Simulation summary

Crystal; System; Functional; Remark; Result
Si(111) with one F on each top Si atom; "etch step (*Si)SiF3 + HF(g) → *SiH + SiF4(g) (HF breaking the last Si-Si back bond; once the site has reacted with 2 F2), in-plane supercell area: 1.15 nm2"; RPBE//r2SCAN+rVV10; "not checked against measurements; an adsorbed atom starts beneath the surface"; "pre-reaction adsorption energy, negative for a bound state 0.26 eV; E_rxn, isolated reactants to isolated products -2.41 eV; reaction energy before product desorption, relative to the separated reactants -2.16 eV; ΔE_des of the gaseous product -0.25 eV"
a-SiO2 with 4.1 OH/nm²; reaction O-H* + SiHMe(OEt)2 → O-SiHMe(OEt)* + EtOH (first ligand exchange), 1.45 nm² simulation cell; rev-vdW-DF2//r2SCAN+rVV10; "not checked against measurements; one patch of a glass that a learned potential made"; "adsorption energy prior to reaction, negative for binding -1.21 eV; energy of reaction between isolated reactants and isolated products -0.65 eV; ΔE_rxn from the separated reactants to the separated products, at the most favourable site found -0.84 eV; reaction energy ΔE, separated reactants → adsorbed products (before desorption) -1.16 eV; energy of desorption of the gaseous product 0.51 eV"
bare silicon (001) wafer surface, 2×1 reconstructed; reaction SiH3Cl(g) → SiH2Cl* + H* (dissociative adsorption) at the two atoms of one dimer (bare Ge and bare Ge), 2.36 nm² simulation cell; r2SCAN+rVV10; not checked against measurements; "adsorption energy prior to reaction, negative for binding -0.46 eV; energy of the product relative to the separated reactants -1.72 eV"
H-passivated Ge0.875Sn0.125(001)-2×1, except at the reaction site, pseudomorphic to Ge with −1.9% in-plane strain; reaction Ge2H6(g) → GeH3* + GeH3* (dissociative adsorption) at the two atoms of one dimer (bare Ge and bare Ge), 2.56 nm² simulation cell; RPBE//r2SCAN+rVV10; "not checked against measurements; one random arrangement of the alloy"; "adsorption energy prior to reaction, negative for binding 0.27 eV; energy of the product relative to the separated reactants -1.05 eV"
4H-SiC(000-1), with one F on each top C atom; etch step F2(g) → F (near the surface, with no covalent bond to it) + F (on its neighbour Si), with the surface's C-Si parted (the first reaction of F2 near the C-Si back bond of (*Si)3CF), 0.98 nm² cell; HSE06-D3(BJ)//r2SCAN+rVV10 with a ωB97M-V cluster correction; "not checked against measurements; on the hexagonally stacked one of this polytype's two terraces"; pre-reaction adsorption energy, negative for a bound state -0.06 eV
clean AlN (10-10); "reaction NH3(g) → NH2* + H* (dissociative adsorption; NH2 goes to the Al atom and H to the N atom) at two bonded surface atoms (bare Al and bare N), 1.23 nm² simulation cell"; r2SCAN+rVV10; not checked against measurements; "adsorption energy prior to reaction, negative for binding -1.95 eV; energy of the product relative to the separated reactants -2.52 eV"
F-terminated α-Al2O3(0001) (15.3 F/nm²); ligand transfer F* + TiCl4 → Cl* + TiFCl3, which hands Cl to a top Al atom (originally bonded to 3 O and 3 F), in-plane supercell area: 1.37 nm2; r2SCAN+rVV10; not checked against measurements; "pre-reaction adsorption energy, negative for a bound state -0.34 eV; reaction energy with the surface in its lowest-energy configuration found, separated reactants to separated products 0.93 eV"
β-Si3N4(0001) surface with 6.0 NH2 and 6.0 NH groups per nm²; etch step (*N)2(*NH)Si(NH2) + SF4(g) → (*N)2(*NH)SiF + SF3(NH2)(g) (SF4 replacing NH2), in-plane supercell area: 1.50 nm2; rev-vdW-DF2//r2SCAN+rVV10; not checked against measurements; "pre-reaction adsorption energy, negative for a bound state -0.63 eV; E_rxn, isolated reactants to isolated products -1.43 eV; reaction energy before product desorption, relative to the separated reactants -2.11 eV; ΔE_des of the gaseous product 0.68 eV"
otherwise H-terminated Ge(110); reaction SnH4(g) → SnH3* + H* (dissociative adsorption) at two bonded surface atoms (bare Ge and bare Ge), 1.36 nm² simulation cell; r2SCAN+rVV10; not checked against measurements; "adsorption energy prior to reaction, negative for binding -0.48 eV; energy of the product relative to the separated reactants -2.00 eV"
fluorinated monoclinic HfO2(-111) surface at a F coverage of 18.3 nm⁻²; ligand transfer F* + HI → I* + HF, which hands I to a top Hf atom (originally bonded to 5 F and 3 O), in-plane supercell area: 1.31 nm2; rev-vdW-DF2//r2SCAN+rVV10; "not checked against measurements; the starting site has a lower form; the surface is metastable, as it has a lower form"; "pre-reaction adsorption energy, negative for a bound state -0.27 eV; E_rxn, isolated reactants to isolated products 0.65 eV; reaction energy before product desorption, relative to the separated reactants 0.42 eV; ΔE_des of the gaseous product 0.22 eV"
otherwise hydrogen-terminated silicon (001)-(2×1) with one gallium atom in the nearest equivalent top site not bonded to the reaction site; reaction SiH2Cl2(g) → SiH2Cl* + Cl* (dissociative adsorption) at the two atoms of one dimer (bare Si and bare Si), no H on Ga, 2.36 nm² surface cell; rev-vdW-DF2//r2SCAN+rVV10; not checked against measurements; "adsorption energy prior to reaction, negative for binding -0.48 eV; energy of the product relative to the separated reactants -2.27 eV"
a-InGaZnO4 surface, no adsorbates; "etch step *GaF2 + HF(g) → *GaF2-F + H (on 1 O) (HF splitting its H-F bond; once the site has reacted with 2 HF), in-plane supercell area: 1.16 nm2"; ωB97M-V//r2SCAN+rVV10; "not checked against measurements; one patch of a glass that a learned potential made"; pre-reaction adsorption energy, negative for a bound state -0.49 eV
clean m-ZrO2 (-111) surface; etch step CF3I(g) → CF3 (on 1 O and 1 Zr) + I (on 2 Zr) (CF3I breaking its C-I bond), lateral cell size: 1.33 nm²; r2SCAN+rVV10; not checked against measurements; "pre-reaction adsorption energy (negative = favorable) -0.71 eV; E(product) − E(separated reactants) -2.97 eV"
bare Ru(0001); reaction WCl5 → WCl4* + Cl* (dissociative adsorption), 1.01 nm² cell; RPBE//r2SCAN+rVV10; not checked against measurements; "adsorption energy prior to reaction, negative for binding -2.45 eV; energy of the product at the best site found, relative to the separated reactants -3.07 eV"
hydroxylated MgO(111), with 13.1 bridging OH per nm²; reaction O-H* + SiMe3(NMe2) → O-SiMe3* + HNMe2 (first ligand exchange), 0.91 nm² cell; HSE06-D3(BJ)//r2SCAN+rVV10; not checked against measurements; adsorption energy prior to reaction, negative for binding -0.76 eV
GaN(10-10), with one OH on each top Ga and one H on each top N; "etch step *Ga + *NH2 + HF(g) → *Ga-F + NH3(g) (HF turning NH2 into NH3; once the site has reacted with 1 HF), 0.99 nm² cell"; RPBE//r2SCAN+rVV10; not checked against measurements; "pre-reaction adsorption energy (negative = favorable) -0.27 eV; E(separated products) − E(separated reactants) -0.40 eV; overall reaction energy at the best site identified (reactants and products both separated) -0.93 eV; energy of the adsorbed products relative to the separated reactants 0.04 eV"
fully strained Si0.75Ge0.25(001)-(2×1) on the Si lattice, Cl-covered, in-plane strain −1.0%; "reaction SiH4(g) + Cl* → H* + SiH3Cl(g) (exchange with a surface group; the two bonds swap partners) at a surface Si atom, 2.36 nm² simulation cell"; r2SCAN+rVV10; "not checked against measurements; one random arrangement of the alloy"; "adsorption energy prior to reaction, negative for binding -0.13 eV; energy of reaction between isolated reactants and isolated products -0.02 eV; reaction energy ΔE, separated reactants → adsorbed products (before desorption) 0.04 eV"